Simulation summary

| crystal | symmetry | system | theory | remark | substitution energy [eV] |
|---|---|---|---|---|---|
| Cd3HgS4 | Amm2 | Ga substituting for Hg, 1 in 4 | DFT-r2SCAN | doubtful | -0.6 |
| In2Al3As4Sb | Cm | Si substituting for As (site 4 of 4), 1 in 12 | SevenNet-l3i5 (machine-learned potential) | - | 1.6 |
| In5AlN6 | P3m1 | As substituting for N (site 4 of 6), 1 in 24 | PW91 | doubtful: it includes the strain energy of another functional's geometry | 1.7 |
| ScGa₂AlO₆ | R3 | Cd_{Ga} (site 2 of 2), site fraction 1/8 | DFT-PBEsol | - | 4.3 |